First-principles data

normal spinel magnesium aluminate, Li_{i} defect; HSE06 + a hydrogenic model with r2SCAN's band mass (remark: a lower state may be missing; the host's gap may be too narrow; this method missed its lab check); (+1/0) CTL above the VBM 7.10 eV; (+1/0) CTL below the CBM 0.08 eV
Cr-for-Mo substitution in a suspended 2H Janus MoSSe monolayer; dielectric-dependent range-separated hybrid r2SCAN (remark: such values missed their lab check); (+1/0) CTL above the VBM 0.16 eV; (+1/0) CTL below the CBM 2.43 eV; vacuum-referenced (+1/0) charge transition level -6.17 eV; (0/-1) CTL above the VBM 1.98 eV; (0/-1) CTL below the CBM 0.61 eV; vacuum-referenced (0/-1) charge transition level -4.35 eV
C (Fd-3m), O on C's site, net spin 1 μB at charge -1 and 0 μB at charge -2; HSE; (-1/-2) CTL above the VBM 5.18 eV; (-1/-2) CTL below the CBM 0.12 eV
excess Co atom in non-crystalline Nb2O5, averaged over cells with only the lowest-energy site of each counted; r2SCAN+rVV10 on r2SCAN geometries (remark: not checked against measurements; a learned potential made the glass); (+3/+2) CTL above the VBM 1.27 eV
β-Ga2O3 (C2/m), Ca on Ga's site next to a vacancy of O, on the Ga site with 4 O neighbours at a mean 1.84 Å and the O site with 3 Ga neighbours at a mean 1.91 Å, net spin 2 μB at charge +3 and 1 μB at charge +2; r²SCAN (remark: one charge would lose its carrier to a band; this method missed its lab check); (+3/+2) CTL above the VBM -0.40 eV; (+3/+2) CTL below the CBM 3.42 eV
α-quartz silica, Zr_{Si}–O_{i} complex, total magnetic moment 1 μB for q = +1 and 0 μB for q = 0; HISS (remark: it has rearranged away from the named sites; this method missed its lab check); (+1/0) CTL above the VBM 2.30 eV; (+1/0) CTL below the CBM 6.68 eV
wurtzite GaN (P63mc), Ca on Ga's site next to Fe on Ga's site, in its lowest form at each charge; HSE (remark: not checked against measurements); (+1/0) CTL above the VBM 0.08 eV; pressure coefficient of ε(+1/0) − EV -6 meV/GPa; rate of change with pressure of EC − ET for the (+1/0) level 44 meV/GPa
bixbyite In2O3 (Ia-3), interstitial H next to interstitial O, net spin 1 μB at charge +2 and 0 μB at charge +1, in a metastable form at charge +2; HISS (remark: the pair isn't bound at some charges; the host itself traps this carrier about as well; this method missed its lab check); (+2/+1) CTL above the VBM 0.66 eV; (+2/+1) CTL below the CBM 2.88 eV